Calculations on MgZr4O9 in C2/m with r2SCAN with HSE06's edges yield a Schottky barrier for electron injection from ruthenium (0001) calculated using r2SCAN with HSE06 band-edge positions of 1.86 eV and a Schottky barrier height for holes φBp against ruthenium (0001), calculated with r2SCAN and HSE06 band-edge positions of 3.45 eV.